FeGaCl5 (C2/c) | r²SCAN+U+rVV10 | magnetic ordering temperature in the mean-field approximation 82 K | Weiss constant θ -84 K | magnon energy bandwidth 11 meV | speed of the fastest magnons 7.1 km s⁻¹ | slowest spin-wave velocity vsw 0.78 km s⁻¹
Ag5Au3 (I-4m2) | r2SCAN | density of states at the Fermi level with spin-orbit coupling 0.25 per eV per atom
La3Pt2Cu2Ge4 (Immm) | r2SCAN | volume-normalised absorption cross-section of a small spherical particle in water over 400–700 nm 18 μm²/μm³ | volume-normalised absorption cross-section of a small spherical particle in water over 700–1350 nm 8.0 μm²/μm³
K2NiI2Br2 (Fmmm) | r²SCAN+U+rVV10 shifted to the HSE06 gap | zero-frequency electronic refractive index 1.86 | high-frequency dielectric constant 3.47 | optical constant n at 589 nm 1.97 | double refraction at long wavelengths 0.259 | birefringence at 589 nm 0.395 | threshold energy for direct absorption of 1 per micrometer 2.59 eV